Computed values

| compound | space group | system | method | remark | result |
|---|---|---|---|---|---|
| the aqueous conversion of [Cu(NO2)(H2O)5]⁺ (octahedral, doublet, ligand bound by 1 N) to [Cu(NO2)(H2O)4]⁺ (square pyramidal, doublet, ligand bound by 1 N) | - | balanced by liquid water; ligand, in any protonation state: nitrite | ωB97M-V/SMD//B3LYP-D4 with no outer waters | not checked against measurements | standard Gibbs free energy change at 25 °C 0.2 kJ mol⁻¹ |
| Al$_{3}$Ni | Pnma, No. 62 | point defect Ni$_{Al}$, the 4c Al site | PBEsol + defect scattering theory | not checked against measurements | average residual resistivity per at.% over crystal directions, dilute limit 19.7 μΩ cm per at.% |
| polar orthorhombic (Pca21) ZrO2 with N on 3.12% of the anion sites and compensating vacancies on 1.56% of the O sites | - | stress-free, Zr32O61N2 cell, single domain, axis 1 the long one and 3 along the polarization as counted from fluorite | r²SCAN+rVV10 | not checked against measurements | elastic constant C$_{44}$ 82 GPa; elastic constant C$_{55}$ 84 GPa; elastic constant C$_{66}$ 116 GPa |
| ZnP$_{2}$ (zinc diphosphide) | P4$_{1}$2$_{1}$2, No. 92 | - | r²SCAN+rVV10//rev-vdW-DF2 | not checked against measurements | enthalpy of formation at 298 K from solid Zn and black phosphorus (harmonic approximation) -0.314 eV atom⁻¹ |